Calculations on Gd4O4Se3 [Amm2] with r2SCAN yield a formation energy of -3.04 eV atom⁻¹. Calculations on NiGaW2O8 [Pc] with r2SCAN+U yield a formation energy of -2.01 eV atom⁻¹. With r2SCAN, we obtain for a (001) slab of Ta2S [Pbcm] a γ_surf of 0.70 J m-2. With r2SCAN+rVV10, we obtain for a (100) slab of FeSi-type manganese monosilicide a γ_surf of 2.15 J m-2. Calculations on BaNd2ZnS5 [I4/mcm] with r2SCAN yield a highest principal lattice thermal conductivity (LTC) at 300 K from an r2SCAN phonon BTE calculation of 1.43 W m⁻¹ K⁻¹. Calculations on ScZrTi2As2 [I4mm] with r2SCAN, for the best-conducting or the mean polarisation (remark: above a zero of ε1 at 0.39 eV that is too damped to count) yield a lowest plasmon energy (best-conducting or mean polarization) of 18.34 eV. Calculations on Rb2Zn5As4 [Cmcm] with r2SCAN+rVV10 yield a formation energy of -0.44 eV atom⁻¹. Calculations on Y5AlS4 [I4/m] with r2SCAN, from the Fermi surface yield an average plasma frequency of 3.74 eV. With HSE06, we obtain for BiSb3F20 [C2] a minimum direct CB1–CB2 splitting near the CBM (HSE06, up to 5 eV) of 2.22 eV and a limited density-of-states mass md for electrons with the HSE06 hybrid functional of 1.869 m₀. Calculations on CdAlBiTe [R3m] with HSE06 (remark: without spin-orbit coupling) yield a calculated band gap Eg of 0.58 eV. Calculations on the (31-3) surface of AgMg2InSe4 [Cm] with r2SCAN yield a γ_surf of 0.44 J m-2. With HSE06, we obtain for Cs10Mo6N15 [R-3c] a magnetic moment of 0.03 μB/atom.